Simulation summary

1. Mg₃P₂O₈(011) on a CuGaS₂(110) substrate: r2SCAN+rVV10 with HSE06 band edges valence offset (film less substrate) -3.58 eV, conduction offset (film less substrate) 1.48 eV
2. Sr₂B₂O₅(101) on an YAlO₃(001) substrate, lattice match 3: r2SCAN+rVV10 with HSE06 band edges valence offset (film less substrate) -0.489 eV, conduction offset (film less substrate) -1.68 eV
3. Fm-3m MgO(100) on F-43m AlAs(100), fit 2: r2SCAN+rVV10 work of separation 1.05 J/m², shortest distance across 1.83 Å, interface dipole -2.56 eV
4. Mo0.25W0.75Se2 on HfSe2: r2SCAN+rVV10 with HSE06 band edges electron barrier from the lower sheet into the upper 1.09 eV
5. HoHg(110)/CaMg₂Bi₂(0001): r2SCAN+rVV10 (remark: this method failed a lab check: work of separation) work of separation 1.29 J/m²
6. Fd-3m ZrW2(111) on P-3m1 Ge2Sb2Te5(0001): r2SCAN+rVV10 with HSE06 band edges (remark: this method failed a lab check: a barrier's change between two metals on one substrate) electron barrier 0.0494 eV, hole barrier 0.283 eV
7. AlOCl on In2Se3-tet: HSE06 with r2SCAN's spin-orbit shift calculated lower sheet's gap 1.50 eV, calculated upper sheet's gap 7.51 eV
8. V₃B₄(001)/Ag₂SO₄(001): r2SCAN+rVV10 with HSE06 band edges (remark: this method failed a lab check: a barrier's change between two metals on one substrate) electron barrier 0.802 eV, hole barrier 2.36 eV